Computed values

Crystal & Symmetry & Case & Functional & Result & observed \\
\hline
Na1 Sb1 Sn1 Te3 & Imm2 & - & r2SCAN+rVV10 & formation energy -0.45 eV atom⁻¹ & - \\
Ni3 Ru1 Sc4 & P4/mmm & - & r2SCAN & net spin moment 0.00 Bohr magnetons per atom & - \\
monoclinic MoO$_2$ & P2$_1$/c & - & r2SCAN & modulus of rigidity (G) 133 GPa; modulus of elasticity 345 GPa & - \\
B1 Si3 Zr5 & P6$_3$/mcm & (10-12) slab & r2SCAN & workfunction 3.81 eV & - \\
K2Ni3F8 & R-3m & - & r2SCAN+U & Wulff-shape surface energy Σγ_hkl A$_{hkl}$/ΣA_hkl 0.48 J m-2; Wulff area fraction of the main facet family 35 %; flatness of the equilibrium crystal habit 1.51; equilibrium crystal shape (ECS) elongation 1; degree of sphericity of the equilibrium crystal habit 0.902; formation energy of a 5-nanometer particle -2.460 eV atom⁻¹ & - \\
Au1 Pd2 Sn2 & P3m1 & - & r2SCAN & density ρ 11.02 g/cm³; decomposition energy (negative if stable) 45 meV atom⁻¹; atomisation energy per atom 3.99 eV atom⁻¹; D(E$_F$) 0.33 per eV per atom & - \\
Ruddlesden-Popper Ba$_2$SnO$_4$ & I4/mmm & - & r2SCANh & calculated minimum direct energy gap 4.72 eV; calculated energy gap including spin-orbit interaction 4.37 eV; density ρ 6.65 g/cm³; decomposition energy (negative if stable) -30 meV atom⁻¹ & Ba2SnO4 (I4/mmm): density 6.4 g/cm³ (nanostructure, experimental, nanocrystalline powder, hydrostatic in toluene) \\
Cr3 I7 Te1 & P3m1 & - & r2SCAN+rVV10 & K$_0$ 22 GPa & - \\
Hg1 K1 Sb1 & P6$_3$/mmc & - & r2SCAN & modulus of rigidity (G) 15 GPa; modulus of elasticity 37 GPa & - \\
O3 Ti1 V1 & R-3 & (0001) slab & r2SCAN & surface energy σ 1.55 J m-2 & - \\
ZnSc$_2$S$_4$ thiospinel & - & - & r2SCAN+rVV10 & average volume per atom 20.4 A^3/atom & - \\
Al2 Ir1 Mn1 & P4/mmm & (102) slab & r2SCAN & workfunction 4.62 eV & - \\
HfZr3BN3 & Pm-3m & - & r2SCAN & formation energy -1.65 eV atom⁻¹ & - \\
C1 Fe2 Gd1 Ge1 & Cmcm & (111) slab & r2SCAN & surface energy σ 1.84 J m-2 & - \\
Mo7 O32 Te1 Zr4 & P1 & (011) slab & r2SCAN & surface energy σ 0.58 J m-2 & - \\
Co3 Mo3 N1 & Fd-3m & neutral nitrogen vacancy & PBEsol & net magnetic moment of the vacancy supercell relative to the pristine supercell -3.14 μB & - \\